DFT results

tetragonal Y4AgAl3 [No. 123]
functional: OFR2
remark: doubtful: it includes the strain energy of another functional's geometry
ΔEf: -0.41 eV per atom

monoclinic Sc3Zn4Al2 [No. 12]
functional: PET-OMAD-S (machine-learned potential)
ΔEf: -0.44 eV per atom

Au6Ag5Sn [C2/m]
functional: r2SCAN
ΔEf: -0.04 eV per atom

cubic Ti4H3F5 [No. 215]
functional: SevenNet-0 (machine-learned potential)
ΔEf: -1.71 eV per atom

monoclinic Pt2Ni5Ga2 [No. 12]
functional: BEEF-vdW
remark: doubtful: it includes the strain energy of another functional's geometry
ΔEf: -0.25 eV per atom

orthorhombic In3Al2N2P3 [No. 44]
functional: r2SCAN
ΔEf: -0.37 eV per atom

orthorhombic CaScHf2N4 [No. 74]
functional: LDA
remark: doubtful: it includes the strain energy of another functional's geometry
ΔEf: -2.38 eV per atom

orthorhombic Zr7NbNi [No. 42]
functional: PET-OMat-S (machine-learned potential)
remark: doubtful: it relaxed to a cell whose proportions differ from the given one's by over 8%
ΔEf: 0.04 eV per atom

monoclinic MgZnSn2P4O16 [No. 12]
functional: MACE-MPA-0 (machine-learned potential)
ΔEf: -2.26 eV per atom

Pd6InSb [I4/mmm]
functional: optB88-vdW
remark: doubtful: it includes the strain energy of another functional's geometry
ΔEf: -0.24 eV per atom

eulytine (Bi4Si3O12)
functional: PBEsol
ΔEf: -2.04 eV per atom

cubic ZrRuRhGa [No. 216]
functional: r²SCAN+SOC
remark: doubtful: it includes the strain energy of another functional's geometry
ΔEf: -0.84 eV per atom

monoclinic YSc3In2N6 [No. 5]
functional: TM
remark: doubtful: it includes the strain energy of another functional's geometry
ΔEf: -1.24 eV per atom

rhombohedral BaPdCuGa [No. 160]
functional: WC
remark: doubtful: it includes the strain energy of another functional's geometry
ΔEf: -0.45 eV per atom

monoclinic V3Nb2Cr2 [No. 12]
functional: PBEsol
ΔEf: 0.05 eV per atom

trigonal Ca6CuPtAu [No. 149]
functional: r²SCAN+rVV10
remark: doubtful: it includes the strain energy of another functional's geometry
ΔEf: -0.40 eV per atom

rhombohedral Cs4MgP2 [No. 166]
functional: r²SCAN+D3(BJ)
remark: doubtful: it includes the strain energy of another functional's geometry
ΔEf: -0.46 eV per atom

orthorhombic Sr2PbGe2 [No. 65]
functional: rev-vdW-DF2
remark: doubtful: it includes the strain energy of another functional's geometry
ΔEf: -0.55 eV per atom

trigonal RbScGeBr6 [No. 149]
functional: PET-MAD-S 1.6+D3(BJ) (machine-learned potential)
ΔEf: -1.70 eV per atom

monoclinic SrAgO2 [No. 12]
functional: LDA
remark: doubtful: it includes the strain energy of another functional's geometry
ΔEf: -1.76 eV per atom

hexagonal CaZnOS [No. 186]
functional: HSE06
ΔEf: -1.98 eV per atom

SnGeO4 [Pmmm]
functional: MACE-MPA-0+D3(BJ) (machine-learned potential)
ΔEf: -1.83 eV per atom

orthorhombic YSc2Ti3Pt3 [No. 38]
functional: mBEEF
remark: doubtful: it includes the strain energy of another functional's geometry
ΔEf: -0.95 eV per atom

tetragonal Ba2TeH2 [No. 139]
functional: HSE06
ΔEf: -1.17 eV per atom